Calculated properties

| Compound | Symmetry | Theory | net spin moment [μB/atom] |
|---|---|---|---|
| La9In3C2 | P-3m1, No. 164 | DFT-r2SCAN | 0.09 |